First-principles data

We ran PBEsol on W3MoSe4TeS3 (Pm) (remark: doubtful: it includes the strain energy of another functional's geometry) and found that its mixing energy relative to W3MoSe4Te4 and W3MoSe4S4 in the Pm structure is 8.311 meV per atom.